## SnZn$_{2}$Cd$_{2}$GeO$_{8}$ in Pmm2, #25
MACE-MPA-0+D3(BJ) (machine-learned potential) results
isotropic aggregate V$_{S}$: 2.756 km s⁻¹
Debye temperature (elastic): 396.8 K